## HfSiO4 (I41/amd), nitrogen–yttrium complex (N_O–Y_Hf), lowest-energy structure taken separately for each charge
HSE06 results
remark: the supercell may bias an open shell's anisotropy; not checked against measurements
lowest eigenvalue of the elastic dipole tensor in charge state 0 (positive for lattice expansion): 12.8 eV
P2 (q = 0), elastic dipole tensor eigenvalue with P1 ≤ P2 ≤ P3 (positive for expansion): 16.8 eV
highest principal component of the elastic dipole tensor, P_max (charge state 0, positive for expansion of the host): 19.8 eV

## breakdown of CH3OH* into CH3* and OH* on an Mo(110) surface carrying a preadsorbed Cl layer of 8.9 atoms per nm², supercell area of 1.12 nm²
optB88-vdW//rev-vdW-DF2 results
remark: the same calculation in rev-vdW-DF2 missed its lab check on clean surfaces' barriers; the layer rearranges into a higher form than its reference, and a lower one may exist; it binds differently on the clean surface
transition-state energy relative to that on the clean surface, both referenced to the gas phase: 1.19 eV

## a-GaZnO (Ga:Zn = 1:1), Zn atom (neighbours O at 1.93, 1.98, 2.23 and 2.36 Å; H at 1.69 Å; nearest metal Zn at 2.74 Å; 1.69 Å from the defect) at interstitial H (charge -1; as H on metal; nearest metals Zn at 1.7 Å, Zn at 1.7 Å, Zn at 2.8 Å, Zn at 3.1 Å and Ga at 3.2 Å)
r2SCAN ΔSCF results
remark: not checked against measurements; a learned potential made the glass; usually not the lowest form at this charge; without the cell's charged background, about 0.2 eV higher per unit of positive charge
Zn 2p core-level shift (CLS) from the mean Zn binding energy in the pristine film: 0.02 eV

## alpha-quartz SiO2, tin–copper complex (Sn_Si–Cu_i), charge +2, spin 1/2, about C1 symmetry, nucleus: Cu with 4 O at 1.87 to 2.22 Å, part of the defect and with the most spin
DD-PBE0 on HSE06 geometries results
remark: transition-metal guests' couplings missed their lab check; the orbital term is left out, and may be large
anisotropic part (A∥ − A_iso)/2 of the ⁶³Cu hyperfine interaction: 307 MHz

## a free-standing (101) film of 6 cation layers cut from anatase (I41/amd) TiO2, 2×1 cell, bare, doped with 2 Dy for Ti and 1 O vacancy per 39 Å² cell, dopants in the second cation layer
r2SCAN+rVV10 results
remark: not checked against measurements; the k-mesh can miss a band edge; 4f levels left out
depth of the valence band maximum below the vacuum level of the face near the dopants: 7.25 eV
ionization energy at the surface far from the dopants: 7.69 eV
electron affinity Eea of the film face nearer the dopant atoms: 4.50 eV
depth of the conduction band minimum below the vacuum level of the far face: 4.95 eV
theoretical electronic band gap (counting any surface states): 2.75 eV

## diamond-cubic Ge (Fd-3m), Bi on Ge's site next to P on Ge's site, net spin 1 μB at charge +1 and 0 μB at charge 0
r²SCAN results
remark: one charge is never the lowest (negative U); it has rearranged away from the named sites; this method missed its lab check
charge-state transition level (+/0) referenced to the VBM: 0.08 eV
charge-state transition level (+/0) under the CBM: 0.37 eV

## beta-Ga2O3 (C2/m), sulfur–vacancy complex (S_O–V_Ga), mean bond lengths 1.84 Å to the 4 O neighbours of the Ga site and 1.91 Å to the 3 Ga neighbours of the O site, net magnetization 1 μB at charge -2 and 0 μB at charge -3
DD-r2SCAN results
remark: one charge is never the lowest (negative U)
mass-weighted displacement ΔQ between charge states -2 and -3: 2.41 amu^½ Å
maximum ionic displacement between the -2 and -3 charge states: 0.20 angstrom

## (0001)-oriented SiC (4H polytype) with one OH bonded to each uppermost silicon atom, band of the bend of OH bonded to Hf and Si (mixed with the rock of CH3 bonded to N; the lower in wavenumber of 2 such; one mode per cell) at the reacting site after the step O-H* + Hf(NMe2)4 → O-Hf(NMe2)3* + HNMe2, 1.0 nm² surface cell
r2SCAN+rVV10 results
remark: not checked against measurements; an idealized termination; the product may have lower forms
IIR per cell (E ⊥ surface): 30 km/mol

## bare β-Si3N4 (10-10) surface, surface N atom (bonded to 2 Si, and to B of the adsorbate; level with the adsorbate-free surface's top heavy atom) beside reacted BCl3 (split into BCl2 (on N) and Cl (on Si)), adsorption density 0.76 nm⁻²
HSE06 ΔSCF on r2SCAN+rVV10 geometries results
remark: its lab check passed, but had no case like this; other products may be lower
N 1s BE (vs. E_vac of the adsorbate-free surface, one-point calibration to experiment): 403.69 eV
N 1s core-level shift with respect to the substrate line: 0.10 eV

## cubic Y2O3, vacancy-mediated carbon diffusion on the oxygen sublattice, path: the lowest for long-range travel, charge -2
HSE06 results
remark: not checked against measurements
migration energy ΔEm: 2.36 eV

## (0001)-oriented GaN with OH (θ = 0.75) and H2O (θ = 0.25) preadsorbed on separate top Ga atoms, plus HCl adsorbed at an areal density of 3.8 × 10¹⁴ cm⁻², 1.05 nm² supercell
r2SCAN+rVV10 results
remark: a rebuilt layer, which a real surface needn't reach; the polar slab has an unscreened field; the starting surface has a lower form
avg. Bader partial charge, surface N carrying 1 added H, after modification: -1.50 e

## (111) face of bare iridium, ordered monolayer of the amine C12H27N (R-NH2 → RNH2*, R = dodecyl), 2-molecule cell, 4.49 molecules/nm²
r2SCAN+rVV10 on rev-vdW-DF2 geometries results
remark: this kind of calculation missed its lab check; such changes were mostly too negative
ΔWF upon coating: -3.49 eV